crystal & space group & theory & powder d [pm/V] & largest d with pump and harmonic polarised alike [pm/V] & Miller ratio [pm/V] \\
\hline
Ga2TeSeS & No. 9 & DFT-r2SCAN & 19.2 & 35.9 & 0.092 \\
zinc iodate & P2$_{1}$, no. 4 & DFT-r2SCAN & 8.31 & 10.5 & 0.347 \\
BiLa$_{3}$O$_{4}$Se$_{3}$ & Amm2, no. 38 & DFT-r2SCAN & 35.2 & 59.3 & 0.113 \\
Ag2ScAlTe4 & I-4 & DFT-r2SCAN & 67.7 & 92.5 & 0.224 \\
MgCaSrSbAs & Cmc2$_{1}$, no. 36 & DFT-r2SCAN & 14.6 & 25.4 & 0.037 \\
MgBeTe2 & Pmn21 & DFT-r2SCAN & 7.99 & 12.3 & 0.066 \\
Cu$_{2}$La$_{2}$O$_{2}$TeS & P4mm, no. 99 & DFT-r2SCAN & 2.31 & 4.22 & 0.009 \\
β-SeO2 & Pmc21 & DFT-r2SCAN & 5.79 & 9.16 & 0.218 \\
CdLiPO$_{4}$ & Pna2$_{1}$, no. 33 & DFT-r2SCAN & 0.06 & 0.09 & 0.009 \\
LiB6C & Amm2 & DFT-r2SCAN & 1.35 & 1.88 & 0.006 \\
Se & C2221 & DFT-r2SCAN & 33.7 & 46.1 & 0.103 \\
ZrTi2O6 & P1 & DFT-r2SCAN & 1.02 & 1.59 & 0.009 \\